First-principles data

According to AM05, MoRu2 (C2/m) (+1% uniaxial strain along [100]) has a density of states within about 0.2 eV of the Fermi energy of 0.833 states/eV per atom, a strain energy per atom of 1.905 meV/atom and a uniaxial tensile stress (negative in compression) of 4.314 GPa.
According to PBEsol, V4N3 (I4/mmm) has a density of states within about 0.2 eV of the Fermi energy of 0.661 states/eV per atom.
At the HSE06 level, TiBaP2 (R-3m) (on the lattice of BaHfP2) shows a density of states within about 0.2 eV of the Fermi energy of 0.122 states/eV per atom.
At the PBEsol level, ordered Zr1.5Ti1.5Sn (P-6m2) shows a density of states within about 0.2 eV of the Fermi energy of 0.988 states/eV per atom.
According to PBEsol, Ti2HfSe6 (C2/m) (-2.4% biaxial strain in the (001) plane) has a density of states within about 0.2 eV of the Fermi energy of 0.479 states/eV per atom, a strain energy per atom of 6.427 meV/atom and a ⟨σ∥⟩ (tension positive) of -1.818 GPa.
At the r2SCAN level, Ni3Ti5 (P4/mmm) shows a density of states within about 0.2 eV of the Fermi energy of 0.972 states/eV per atom.
According to HSE06, NiPtRu2N (P4/mmm) (at 10 GPa) has a density of states within about 0.2 eV of the Fermi energy of 0.611 states/eV per atom, a G_VRH of 124.3 GPa, a Young's modulus (Voigt–Reuss–Hill average) of 332.7 GPa, an elastic constant C11 of 619.1 GPa, an elastic constant C12 of 223.4 GPa and an elastic constant C13 of 238.7 GPa.
According to r2SCAN-L, VWTe4 (Cm) has a density of states within about 0.2 eV of the Fermi energy of 0.447 states/eV per atom.
According to LDA, Pd5PbAs (P4/mmm) has a density of states within about 0.2 eV of the Fermi energy of 0.438 states/eV per atom.
According to PBEsol, Ba2TiSnS6 (P4mm) (-0.8% biaxial strain in the (001) plane) has a density of states within about 0.2 eV of the Fermi energy of 0.247 states/eV per atom.
At the PBEsol level, Ni2RuCdC (P4/mmm) (+4.5% uniaxial strain along [100], other dimensions held) shows a density of states within about 0.2 eV of the Fermi energy of 0.492 states/eV per atom, a strain energy per atom of 23.28 meV/atom and a uniaxial tensile stress (negative in compression) of 13.04 GPa.
According to HISS, Cu4Sc3 (I4/mmm) (+0.8% biaxial strain in the (001) plane) has a density of states within about 0.2 eV of the Fermi energy of 0.345 states/eV per atom, a spin polarization near the Fermi level of 15.13 % and a largest atomic spin magnetic moment of 0.298 μB.
According to r2SCAN, Ga4Mo3 (Immm) (on the lattice of Nb3Ga4) has a density of states within about 0.2 eV of the Fermi energy of 0.865 states/eV per atom.
According to r2SCAN+rVV10, MnN2Se2 (P-3m1) has a density of states within about 0.2 eV of the Fermi energy of 0.127 states/eV per atom, a spin polarization near the Fermi level of 95.03 % and a largest atomic spin magnetic moment of 3.331 μB.
At the PBEsol level, Hf3NbCN2 (Imm2) (-0.5% uniaxial strain along [001]) shows a density of states within about 0.2 eV of the Fermi energy of 0.442 states/eV per atom, a strain energy per atom of 0.466 meV/atom and a uniaxial tensile stress (negative in compression) of -2.076 GPa.
According to PBEsol, Ag4TiSc (P4/mmm) has a density of states within about 0.2 eV of the Fermi energy of 0.453 states/eV per atom, a spin polarization near the Fermi level of 15.76 % and a largest atomic spin magnetic moment of 0.367 μB.
According to LDA (VWN), SnIr (R-3m) has a density of states within about 0.2 eV of the Fermi energy of 0.616 states/eV per atom and an average Fermi velocity of 5.350 10⁵ m/s.
According to LAK, Li3SbS4 (I4/mmm) has a density of states within about 0.2 eV of the Fermi energy of 0.419 states/eV per atom.
At the r2SCAN+SOC level, L10 CuAu (P4/mmm) (-1.5% biaxial strain in the (100) plane) shows a density of states within about 0.2 eV of the Fermi energy of 0.290 states/eV per atom, an average Fermi velocity of 11.01 10⁵ m/s, a strain energy per atom of 3.310 meV/atom and a ⟨σ∥⟩ (tension positive) of -1.833 GPa.
According to r2SCAN, ordered LaCo2Mg0.5Zn0.5 (Amm2) (on the lattice of Sc2Co4MgZn) has a density of states within about 0.2 eV of the Fermi energy of 0.434 states/eV per atom.
At the BLYP level, Cu2CdO3 (Cmmm) shows a density of states within about 0.2 eV of the Fermi energy of 0.309 states/eV per atom.
According to PBEsol, Co4Sc5Ge (P4/mmm) has a density of states within about 0.2 eV of the Fermi energy of 0.479 states/eV per atom, a spin polarization near the Fermi level of 27.62 %, a largest atomic spin magnetic moment of 0.567 μB, a magnetocrystalline anisotropy energy (positive for an easy axis) of -0.001 meV/atom, a magnetocrystalline anisotropy energy per unit volume (positive values favor an easy axis) of -0.015 MJ/m³ and an orbital contribution to the magnetic moment of the most magnetic element of 0.023 μB.
According to r2SCAN, VMgBr6 (R-3) (-1.5% biaxial strain in the (0001) plane) has a density of states within about 0.2 eV of the Fermi energy of 0.512 states/eV per atom, a spin polarization near the Fermi level of 99.83 %, a largest atomic spin magnetic moment of 1.405 μB, a strain energy per atom of 2.072 meV/atom and a ⟨σ∥⟩ (tension positive) of -0.863 GPa.
At the vdW-DF2 level, Ag7Ge (Fm-3m) (-0.5% biaxial strain in the (001) plane) shows a density of states within about 0.2 eV of the Fermi energy of 0.279 states/eV per atom.
At the HSE06 level, Zr2FeSi2 (C2/m) shows a density of states within about 0.2 eV of the Fermi energy of 0.292 states/eV per atom, a G_VRH of 114.0 GPa, a Young's modulus (Voigt–Reuss–Hill average) of 280.0 GPa, a Voigt-Reuss-Hill Poisson ratio ν_VRH of 0.228, an isotropic aggregate VP of 7.232 km s⁻¹ and a speed of sound (shear waves, polycrystal) of 4.295 km s⁻¹.
At the MS2 level, HfZr3CN3 (P4/mmm) shows a density of states within about 0.2 eV of the Fermi energy of 0.287 states/eV per atom.
According to PBEsol, LuNiIn2 (Cmcm) (-1.2% biaxial strain in the (001) plane) has a density of states within about 0.2 eV of the Fermi energy of 0.433 states/eV per atom, a strain energy per atom of 2.045 meV/atom and a ⟨σ∥⟩ (tension positive) of -1.367 GPa.
According to PBEsol, Co3Si (Fm-3m) (on the lattice of Ru3Si) has a density of states within about 0.2 eV of the Fermi energy of 1.326 states/eV per atom, an average Fermi velocity of 2.088 10⁵ m/s, a spin polarization near the Fermi level of -67.43 % and a largest atomic spin magnetic moment of 1.771 μB.
At the r2SCAN+rVV10 level, Pd3MnTi4 (P4/mmm) shows a density of states within about 0.2 eV of the Fermi energy of 1.030 states/eV per atom.
According to r2SCAN+SOC, RuP (Immm) has a density of states within about 0.2 eV of the Fermi energy of 0.378 states/eV per atom and an average Fermi velocity of 5.600 10⁵ m/s.
According to rev-vdW-DF2, La3Mg4Lu (P4/mmm) (+2.25% biaxial strain in the (001) plane) has a density of states within about 0.2 eV of the Fermi energy of 1.100 states/eV per atom.
According to r2SCAN, CoMgPI (Pmm2) has a density of states within about 0.2 eV of the Fermi energy of 0.266 states/eV per atom, an average Fermi velocity of 4.073 10⁵ m/s, a spin polarization near the Fermi level of -50.86 % and a largest atomic spin magnetic moment of 2.101 μB.